[r2SCAN+SOC] ordered Cu2Si0.5Ge0.5S2Te (Cm): CBM effective mass = 0.32 m₀
[LDA] Cs3F6Rh (R-3) (remark: doubtful): CBM effective mass = 1.84 m₀
[PBEsol] AlLuO7Si2 (C2): CBM effective mass = 0.45 m₀
[LDA] Br4Cs2HfI2 (I4/mmm) (remark: doubtful): CBM effective mass = 1.30 m₀
[r²SCAN] AlAs2Ga2P (I-4m2) (remark: doubtful): CBM effective mass = 0.33 m₀
[r2SCAN+D3(BJ)-ATM] BiO4Y (I41/amd): CBM effective mass = 0.30 m₀
[PBEsol+U] ordered PbTi0.5Hf0.5O3 (P4mm) (remark: doubtful): CBM effective mass = 0.88 m₀
[AK13] AgH6IrKNa (F-43m) (remark: doubtful): CBM effective mass = 6.53 m₀
[r²SCAN] Hg4Mg2S3Se3 (P1): CBM effective mass = 0.11 m₀
[PBEsol] GeLi2PbSeTe3 (Cm): CBM effective mass = 0.46 m₀
[HSE06] BGa2InN3P (Cm): CBM effective mass = 0.21 m₀
[mBJ] BeGeHgTe4 (I-4): CBM effective mass = 0.28 m₀
[LDA+U] ordered Zn0.25Cd0.75S0.5Te0.5 (Fmm2): CBM effective mass = 0.08 m₀
[r2SCAN-L] AsCs2H4P (Imm2): CBM effective mass = 0.98 m₀
[AM05] Al4As4CdTe (R3m) (remark: doubtful): CBM effective mass = 0.10 m₀
[LMBJ] BeS2Zn (Pmc21) (remark: doubtful): CBM effective mass = 0.43 m₀
[PBEsol] ordered Cs0.25Rb0.75CaAs0.5Sb0.5 (I4mm): CBM effective mass = 0.22 m₀
[r2SCAN+D3(BJ)-ATM] CsGeHgRbSe4 (I222): CBM effective mass = 0.49 m₀
[PBEsol] CsMgCuSe2 (Cmme): CBM effective mass = 0.37 m₀
[SCAN+rVV10] AuLiMgZr (F-43m): CBM effective mass = 0.49 m₀
[r²SCAN] Ba2Br2HgOS (Cm): CBM effective mass = 0.62 m₀
[PBEsol] yttrium orthoniobate (P2/c): CBM effective mass = 1.83 m₀
[AM05] Au2BaHfSSe3 (P1): CBM effective mass = 0.60 m₀
[OFR2] AgBaLaS3 (Cmcm): CBM effective mass = 0.88 m₀
[AK13] BaMgO2 (P4/nmm): CBM effective mass = 0.63 m₀
[PBEsol] Br6GaLuRb2 (R-3): CBM effective mass = 0.63 m₀
[HSE06] Sr2RuInO6 (Fm-3m) (remark: not the ground state): CBM effective mass = 1.59 m₀
[PBEsol+D3(BJ)] AgAuGeMgS4 (I-4): CBM effective mass = 0.14 m₀
[r2SCAN+SOC] CdCl6RbTl (P312): CBM effective mass = 1.05 m₀
[PBEsol] AsBaCa2P (P4mm): CBM effective mass = 0.32 m₀
[AM05] Sr2HfSe4 (Pbam): CBM effective mass = 0.49 m₀
[vdW-DF2] O4PbZn3 (P-4m2): CBM effective mass = 0.20 m₀